DFT results

r2SCAN gives Pb2Hf4C3 (space group #166) a volume of 17.1 Å³ per atom.
r2SCAN+U gives Y7Cu16TcO32 (space group C2) an elastic shear modulus of 73 GPa and a Young's modulus of 192 GPa.
r2SCAN gives Al5ZnIr6 (space group #123) an elastic shear modulus of 137 GPa and a Young's modulus of 347 GPa.
r2SCAN+rVV10 gives Nb6Mg3O11 (space group #164) a formation energy from the elements of -2.73 eV atom⁻¹.